r²SCAN run on AgThSbO(111) surface in P4/nmm finished: γ_surf = 0.90 J/m^2
r²SCAN run on calcite-type SrCO3(10-14) surface in R-3c finished: γ_surf = 0.40 J/m^2
r²SCAN run on Al4Ni3Mn(11-20) surface in R-3m finished: γ_surf = 1.70 J/m^2
r²SCAN run on Mn2LaGe2H(114) surface in I4mm finished: γ_surf = 0.93 J/m^2